r2SCAN+rVV10 with HSE06 band edges gives interstitial H (H_i) in Cd5TeS4 (I-4m2, No. 119) a (+1/-1) transition level above the valence band of 1.19 eV and a (+1/-1) transition level below the conduction band of 0.19 eV.